* BaSeF (C2/m): r2SCAN+rVV10 K/G 2.02, compressional wave velocity 3.81 km/s, transverse wave speed c<sub>T</sub> 2.08 km/s, mean acoustic wave velocity 2.32 km/s, T<sub>Debye</sub> 239 K, minimum lattice thermal conductivity κ<sub>min</sub> 0.53 W/(m K)